{"compound": "BiSbTe3", "system": "2D slab", "method": "PBEsol", "VBM depth below vacuum [eV]": 5.1}
{"compound": "alpha-MoO3", "system": "2D slab, 2 ML", "expt.": "MoO3 (Pnma): ionisation energy 9.5 eV", "method": "LDA", "VBM depth below vacuum [eV]": 8.5}
{"compound": "AlNO4", "space_group": "I-4, No. 82", "system": "(100)-oriented surface, film 6.9 angstroms in thickness", "method": "PBE", "VBM depth below vacuum [eV]": 6.9}
{"compound": "Sb2S3", "space_group": "Pnma", "system": "sheet, 1 layer", "method": "LDA", "VBM depth below vacuum [eV]": 5.4}
{"compound": "SnNaN", "space_group": "P63mc, No. 186", "system": "(11-20)-oriented surface, film 8.3 angstroms in thickness", "method": "r2SCAN+D3(BJ)", "VBM depth below vacuum [eV]": 3.5}
{"compound": "2H-MoTe2", "space_group": "P63/mmc, No. 194", "system": "2D slab, 4 ML", "expt.": "MoTe2 (P63/mmc): ionisation energy 4.9 eV ((0001) face, photoemission)", "method": "vdW-DF-cx", "VBM depth below vacuum [eV]": 4.7}
{"compound": "vacancy-ordered double perovskite Cs2TeCl6", "system": "(111)-oriented surface, film 18.7 angstroms in thickness", "method": "PBEsol", "VBM depth below vacuum [eV]": 6.1}
{"compound": "Ca2SbBr", "space_group": "P-6m2, No. 187", "system": "(11-20)-oriented surface, film 5.3 angstroms in thickness", "method": "SCAN", "VBM depth below vacuum [eV]": 4.4}